Calculated properties

A H interstitial defect in Nb2O2(SO4)3 (space group Pna2_1) was studied in r2SCAN with HSE06 band edges, where its unpaired-spin count for q = +1 equals 0.00, its unpaired-spin count for q = 0 equals 1 and its unpaired-spin count for q = -1 equals 2.
Within r2SCAN with HSE06 band edges, Nb on Sn's site in BiSnSbO6 (space group P-31c) is found to have an unpaired-spin count for q = +1 of 0.00, an unpaired-spin count for q = 0 of 1 and an unpaired-spin count for q = -1 of 0.00.